{"compound": "hexagonal indium nitride (InN)", "space_group": "P6_3mc, hexagonal", "system": "IDB* inversion domain boundary on (10-10)", "method": "HSE06 on r²SCAN geometries", "remark": "not checked against measurements", "fault energy [mJ/m²]": 194}
{"compound": "In vacancy decorated with 2 H atoms near the amorphous HfO2/amorphous In3GaZn2O8 interface", "system": "in the amorphous In3GaZn2O8, 3.2 Å away from interface 1", "method": "HSE06", "remark": "one site in one model; this method missed its lab check", "isotropic O-17 hyperfine coupling of the atom with the most spin (charge state 0) [MHz]": -40.5}
{"compound": "CdS", "space_group": "P63mc", "system": "I2 stacking fault on (0001)", "method": "PBEsol on r²SCAN geometries", "fault energy [mJ/m²]": 7.4}
{"compound": "bare W(110) surface", "system": "reaction Hf(NMe2)4 → Hf(NMe2)3* + NMe2* (Hf(NMe2)4 = tetrakis(dimethylamido)hafnium) at a full inhibitor layer of bis(dimethylamino)dimethylsilane (bound by SiMe2(NMe2)2 → SiC4H12N* + C2H6N*; 1.3 per nm²), 1.48 nm² periodic slab model", "method": "r²SCAN+rVV10", "remark": "not checked against measurements; an unconfirmed saddle; the inhibitors move aside, over an unknown barrier", "transition-state energy (relative to the separated reactants) [eV]": 1.39, "activation barrier (from the adsorbed state) [eV]": 2.16, "shift of the transition-state energy by the inhibitor (inhibited less uninhibited surface, each at its best site) [eV]": 4.97}
{"compound": "4H-silicon carbide", "space_group": "P6_3mc, hexagonal", "system": "Mg at an interstitial site, 4H host, orientation-averaged, defect in the +2 charge state, scattering by free electrons and holes omitted", "method": "r²SCAN + T-matrix and Boltzmann transport", "remark": "this method missed its lab check on dopants that give free carriers; the defect's scattering is probably a little low", "threshold defect concentration (lowering the lattice thermal conductivity at 300 K by 10%) [cm⁻³]": 1.1e+19, "threshold defect concentration (lowering the lattice thermal conductivity at 300 K by 50%) [cm⁻³]": 2.4e+20}
{"compound": "one rhenium atom on an unsupported hexagonal BN monolayer with a 21.8° tilt boundary of five- and seven-membered rings, with B-B bonds", "method": "HSE06+rVV10 on r²SCAN+rVV10 geometries", "remark": "the same calculation in r2SCAN+rVV10 missed its lab check; a second code binds it more weakly", "binding energy (at its deepest site, against the free atom, positive if bound) [eV]": 0.95, "energy relative to the free atom (at the transition state for passing through) [eV]": 1.14}
{"compound": "gaseous SiF2(OSiMe3)⁺", "system": "singlet, rearranged, cation of: difluoro(trimethylsiloxo)silicon", "method": "ωB97X-D3(BJ)", "zero-point energy [eV]": 3.345}
{"compound": "amorphous 3:2:1 indium-gallium-zinc oxide", "system": "In atom (neighbours O at 2.00, 2.12, 2.16 and 2.19 Å; nearest metal Ga at 2.83 Å; 1.94 Å from the defect) at an O vacancy (charge +1; the missing O was bonded to 3 In and 1 Ga; nearest metals Ga at 1.5 Å, In at 1.9 Å, In at 2.3 Å, In at 2.9 Å and Ga at 3.7 Å)", "method": "HSE06 on r²SCAN geometries", "remark": "not checked against measurements; a learned potential made the glass; this method's Ga and In couplings were 30 to 70% too small in two measured radicals; the isotropic part lacks core polarization; this form is never the stable one in HSE06", "isotropic ¹¹⁵In hyperfine coupling [MHz]": 850, "principal ¹¹⁵In hyperfine value (smallest in size) [MHz]": 786, "principal ¹¹⁵In hyperfine value (middle in size) [MHz]": 790, "principal ¹¹⁵In hyperfine value (largest in size) [MHz]": 975}
{"compound": "the first transition state in the aqueous cleavage of the Ga-N bond of Ga(OH)2(H2O)-NHGa(OH)2(H2O) (a cluster model of GaN) by HF", "system": "3 further explicit waters, etchant at 1 mol/L, a path on which the metal first binds the new group; at this point: Ga-F forms and H transfer", "method": "B3LYP-D4/C-PCM", "Ga-N distance (bond to the leaving group) [Å]": 1.956, "magnitude of the imaginary frequency [cm-1]": 63, "Ga-F distance (forming bond) [Å]": 2.800, "angle between the forming bond and the bond to the leaving group [degrees]": 74}
{"compound": "decomposition CHC* → C2* + H* over Ni-terminated δ-Ni2Si(100), indexed with b < a < c", "method": "rev-vdW-DF2", "C-H distance in the transition state (breaking bond) [Å]": 1.72, "magnitude of the transition state's imaginary frequency (rigid slab) [cm-1]": 702, "net Bader charge on the adsorbate in the transition state [e]": -1.19, "zero-point correction to the forward barrier [eV]": -0.12}
{"compound": "a-InZnO (In:Zn = 1:1)", "system": "Zn atom (neighbours O at 1.96, 1.98, 1.98 and 2.04 Å; H at 1.71 Å; nearest metal Zn at 2.71 Å; 1.71 Å from the defect) at interstitial H (charge 0; as H on metal; nearest metals Zn at 1.7 Å, In at 2.1 Å, Zn at 2.4 Å, Zn at 2.9 Å and In at 3.0 Å)", "method": "r2SCAN", "remark": "a learned potential made the glass; the structure isn't a minimum in HSE06; the isotropic part lacks core polarization; this form is never the stable one in HSE06", "isotropic ⁶⁷Zn hyperfine coupling [MHz]": -55.8, "principal ⁶⁷Zn hyperfine value (smallest in size) [MHz]": -38.2, "principal ⁶⁷Zn hyperfine value (middle in size) [MHz]": -56.0, "principal ⁶⁷Zn hyperfine value (largest in size) [MHz]": -73.1}
{"compound": "CHBr⁻ formation by electron attachment to gas-phase CHBr2 with loss of a neutral bromine atom", "method": "ωB97M-V//ωB97X-D3(BJ)", "remark": "not checked against measurements", "thermochemical threshold energy at 0 K [eV]": 1.48}
{"compound": "self-trapped holes (a peroxide at charge +2) in amorphous In-Ga oxide (In:Ga = 1:2)", "system": "on atoms within a few Å of an O site at the top of the valence band, originally bonded to In at 2.02 Å, In at 2.08 Å, In at 2.12 Å", "method": "HSE06 (relaxed in HSE06)", "remark": "a learned potential made the glass; not checked against measurements, and a related check on crystals missed; one site in one model", "transition level below conduction band (+2/0) [eV]": 1.93, "transition level below conduction band (+2/+1) [eV]": 1.44, "transition level below conduction band (+1/0) [eV]": 2.41, "transition level above valence band (+2/0) [eV]": 1.10, "transition level above valence band (+2/+1) [eV]": 1.59, "transition level above valence band (+1/0) [eV]": 0.62}
{"compound": "amorphous InGaZnO4 (cooled at 3 K/ps)", "system": "O atom (bonded to 1 In, 1 Ga and 2 Zn at 1.87 to 2.32 Å), defect-free, quenched sample 1", "method": "r2SCAN", "remark": "such values missed their lab check; a learned potential made the glass", "quadrupole coupling C_Q of ¹⁷O [MHz]": -2.28, "field-gradient asymmetry η": 0.69}
{"compound": "a-SiO2 surface covered with fluorine at 4.1 atoms/nm²", "system": "Mo(CO)6 adsorbed, 1.45 nm² periodic slab model", "method": "ωB97M-V//r²SCAN+rVV10", "remark": "not checked against measurements; one patch of a glass that a learned potential made; the slab has a lower form", "molecular adsorption energy (negative if bound) [eV]": -0.68}
{"compound": "orthorhombic Na2HgPb", "space_group": "Cmcm, orthorhombic", "system": "r2SCAN-relaxed structure, c < b < a", "method": "HSE06 + Boltzmann transport with a constant mean free path", "remark": "not checked against measurements", "transverse orbital magnetoresistance Δρ/ρ (averaged over three axes, with field times mean free path at 100 T nm) [%]": 6.8, "transverse orbital magnetoresistance Δρ/ρ (averaged over three axes, with field times mean free path at 1000 T nm) [%]": 170, "longitudinal orbital magnetoresistance Δρ/ρ (averaged over three axes, with field times mean free path at 100 T nm) [%]": 2.8, "longitudinal orbital magnetoresistance Δρ/ρ (averaged over three axes, with field times mean free path at 1000 T nm) [%]": 35}